Simulation summary

## SeTe2Zn3 in P3m1, neutral Se self-interstitial (Se_i), simulation box of 24 atoms
DFT (r2SCAN) results
maximum host-atom displacement: 1.362 Å

## Ti5Ge3 in P63/mcm, neutral N interstitial, 32-atom cell
DFT (PBEsol) results
maximum host-atom displacement: 0.129 Å

## AlPS2Se2 in P-4, neutral P self-interstitial (P_i), simulation box of 24 atoms
PBE+D3(BJ) results
maximum host-atom displacement: 0.935 Å

## AlGaS3 in P-1, neutral S self-interstitial (S_i), simulation box of 30 atoms
DFT (PBEsol) results
maximum host-atom displacement: 1.004 Å